- KLiCrCl6 (C2): r2SCAN+U+rVV10 local magnetic moment on Cr 2.26 μB
- SrZn6Al4 (P-6m2): r²SCAN atomic volume 17.9 Å^3/atom
- Ag2HgGeO4 (Fmm2): r²SCAN electronic DOS at the Fermi energy 0.036 per eV per atom
- CoGa2Se4 (I-4): r²SCAN me* (∥ ab) 2.6 m₀, electron effective mass along [001] 4.5 m₀